Simulation summary

1. Sc2MgInN (space group P4/mmm, No. 123): r2SCAN meta-GGA plasma energy 1.31 eV, v_F,rms 3.66 ×10⁵ m/s, ρλ 132 ×10⁻¹⁶ Ω m², ω_p,min 1.29 eV, maximum plasma energy ħω_p 1.36 eV, ρλ product along the best axis 129 ×10⁻¹⁶ Ω m²
2. Sc4BiSb2 (space group I-42d): r2SCAN meta-GGA plasma energy 1.00 eV, v_F,rms 1.84 ×10⁵ m/s, ρλ 98.1 ×10⁻¹⁶ Ω m², ω_p,min 0.99 eV, maximum plasma energy ħω_p 1.01 eV, ρλ product along the best axis 94.6 ×10⁻¹⁶ Ω m²